Calculations on the (11-20) surface of KICl2 (P63/mmc) (12.5 Å film) with SCAN+rVV10 yield a VBM depth below vacuum of 6.0 eV. Calculations on Ba₂TeH₂ (I4/mmm, #139) with PET-OMAD-S (machine-learned potential) yield a frequency of the lowest Γ-point optical mode (negative values denote imaginary frequencies) of 72.70 cm⁻¹. Calculations on a (0 1 0)-oriented surface of AcBr₂I (Cmcm, #63) (12.2 Å thick film) with HSE06 yield a calculated E_gap of 4.0 eV. With PBEsol+D3(BJ)-ATM, we obtain for Al₂InIr₃ (P4/mmm, #123) (remark: doubtful) a D(E) averaged from about 0.4 eV below to about 0.4 eV above EF of 0.243 states/eV per atom. With r²SCAN, we obtain for a neutral vacancy on the In sublattice (VIn) (next to 2 As and 2 P) in In₃PAsSb (P4̄m2, #115) (24-atom supercell, referenced to the pure elements) (remark: doubtful) a defect formation enthalpy ΔHf of 4.1 eV. Calculations on a (101̄1)-oriented surface of Fe₇V₆ (R3̄m, #166) (7.8 Å thick film) with r²SCAN+rVV10 (remark: doubtful) yield a calculated E_gap of 0.0 eV. With HSE06, we obtain for a (1 1 0)-oriented surface of Rh₃Sr₂Sb₄ (Fmmm, #69) (10.3 Å thick film) a calculated E_gap of 0.0 eV. With LDA, we obtain for Mo on the Sn site (MoSn) in ζ′-SnAu₅ (substituted fraction x = 1/4) a D(E) averaged from about 0.4 eV below to about 0.4 eV above EF of 0.436 states/eV per atom. With rev-vdW-DF2, we obtain for a neutral vacancy on the Sr sublattice (VSr) in Sn₂In₃RhSr₃ (P31m, #157) (27 atoms per supercell) (remark: doubtful: the average over energy may be far from the value at the Fermi level itself, and can even change the other way) a D(E) averaged from about 0.4 eV below to about 0.4 eV above EF of 0.597 states/eV per atom. Calculations on CuYbSb₂ (P4/nmm, #129) with r²SCAN+D4 (remark: doubtful: it includes the strain energy of another functional's geometry) yield a formation energy per atom of -0.6 eV/atom. With HSE06, we obtain for Cd on the Al site (CdAl) in AlCu₂CaS₄ (I4̄2m, #121) (substituted fraction x = 1/4) (remark: doubtful: it includes the strain energy of another functional's geometry) a substitution energy E_sub of 2.8 eV. With PBEsol, we obtain for a sheet of Si₂Te₃ an electron work function of 4.6 eV. Calculations on Co₇Rh₂Ir₅ (P3m1, #156) with MACE-MPA-0 (machine-learned potential) yield a formation energy per atom of 0.1 eV/atom. With B3PW91, we obtain for Ni on the Ge site (NiGe) in phenacite-type Ge₃N₄ (dopant: Ni, 4.17%) (remark: doubtful) a calculated largest Eg near the Fermi energy of 1.215 eV. Calculations on a neutral vacancy on the Ti sublattice (VTi) (12-fold site) in Ti₂As (P31m, #157) (As-rich case, periodic cell with 54 atoms) with PBEsol yield a defect formation enthalpy ΔHf of -0.8 eV. With r²SCAN+SOC, we obtain for LaSrSi₃ (Cmcm, #63) (remark: doubtful: it includes the strain energy of another functional's geometry) a formation energy per atom of -0.6 eV/atom. Calculations on V₂TaGe₆ (C222, #21) with HSE06 (remark: doubtful: it includes the strain energy of another functional's geometry) yield a formation energy per atom of -0.2 eV/atom. Calculations on the neutral Cd self-interstitial (Cdᵢ) in ordered CdS₀.₂₅Se₀.₇₅ (Pm, #6) (32 atoms per supercell) with HSE06 yield a calculated largest Eg near the Fermi energy of 0.732 eV, a calculated E_LUMO − E_HOMO of 0.105 eV, a total spin moment per cell of 0.000 μ_B and a largest atomic spin magnetic moment of 0.000 μ_B. With rev-vdW-DF2, we obtain for a (101̄0)-oriented surface of Cu₄ScLa (P6/mmm, #191) (14.6 Å thick film) an electron work function of 4.2 eV. Calculations on Sc6AsP2Sb3 (C2/m) with MACE-MPA-0 (machine-learned potential) yield a bulk modulus K of 76 GPa. With HSE06, we obtain for a sheet of ordered GaTe₀.₅S₀.₅ a calculated E_gap of 2.3 eV. Calculations on LiSrCrF6 (P312) with rev-vdW-DF2 yield a largest atomic spin magnetic moment of 2.792 μ_B. With r²SCAN, we obtain for AlNi₆Ti (P4/mmm, #123) a D(E) averaged from about 0.4 eV below to about 0.4 eV above EF of 0.728 states/eV per atom. Calculations on W on the Mo site (WMo) (site 2 of 4) in a sheet of Mo₄TiS₈Se₂ (substituted fraction x = 1/8) with HSE06 (remark: doubtful) yield an electron affinity of 5.7 eV.